the reaction CH3C(CH2)O* → CH3CO* + CH2* on Mo(110) by optB88-vdW//rev-vdW-DF2 (remark: the same calculation in rev-vdW-DF2 missed its lab check) -> activation energy from the adsorbed reactant 0.69 eV
the reaction RuO(acac)* → RuO* + acac* on Ru(10-15), acac: acetylacetonate by r²SCAN+rVV10//rev-vdW-DF2 (remark: the same calculation in rev-vdW-DF2 missed its lab check) -> activation energy from the adsorbed reactant 0.93 eV